DFT results

a learned potential, on a structure that it relaxed and DFT didn't predicts that Ga2Ir3Pr (P6/mmm) (partner: Cu(111)) has an adhesion work with the copper (111) surface predicted by a machine-learned interatomic potential on its own optimized geometry, without DFT optimization of 2.88 J m⁻² and a wetting ratio with Cu(111) from a machine-learned potential (structure relaxed with that potential, not with DFT) of 0.81.